Crystal	System	Method	Remark	Lower estimate of log10 of the relative uptake rate, Mo(110) vs. SiO2, at T = 150 °C	Lower estimate of log10 of the relative uptake rate, Mo(110) vs. SiO2, at T = 250 °C	Orders of magnitude by which uptake on Mo(110) is faster than on SiO2 at 150 °C, upper limit	Orders of magnitude by which uptake on Mo(110) is faster than on SiO2 at 250 °C, upper limit
bare molybdenum(110) versus amorphous SiO2, OH coverage 4.1 nm⁻²	initial uptake of bis(ethylbenzene)molybdenum after the inhibitor (dimethylamino)trimethylsilane (100 Pa; a full layer wherever it stays), under 10 Pa of precursor	transition-state theory on optB88-vdW//r2SCAN+rVV10 (no better than guessing on published processes)	r2SCAN+rVV10 missed its lab check on sticking probabilities; first steps on ideal surfaces, not a film's selectivity; one patch of a glass that a learned potential made; the limits are for a further step that takes 1 s or no time; the slab has a lower form; this approach missed its lab check on selectivity; uptake on Mo(110) is rough; uptake on SiO2 is rough	27.5	22.2	36.4	32.0